DFT results

bixbyite In2O3 (space group Ia-3), N on O's site next to interstitial H, net spin 1 μB at charge +1 and 0 μB at charge 0, in a metastable form at charge +1
functional: DD-r2SCAN
remark: one charge is never the lowest (negative U); the host also self-traps holes; such values missed their lab check
vertical luminescence energy for valence-band hole capture, initial defect charge 0: 0.46 eV
vertical photoionization energy for hole emission from charge state +1: 2.39 eV

zinc-blende silicon carbide, manganese-on-silicon substitution (Mn_{Si}), M_tot = 3 μ_B at q = 0, M_tot = 4 μ_B at q = -1
functional: DD-r2SCAN
remark: such values missed their lab check
vertical optical emission energy, conduction band to defect, charge 0 before capture: 0.49 eV
Franck-Condon photoionization energy for electron release from charge -1: 1.16 eV
vertical luminescence energy for valence-band hole capture, initial defect charge -1: 1.44 eV
vertical photoionization energy for hole emission from charge state 0: 2.11 eV